Computed values

DFT-r2SCAN gives double perovskite La₂MgIrO₆ an elastic modulus c11 of 256 GPa, an elastic modulus c12 of 129 GPa, an elastic modulus c13 of 122 GPa, an elastic modulus c22 of 211 GPa, an elastic modulus c23 of 99.8 GPa and an elastic modulus c33 of 277 GPa.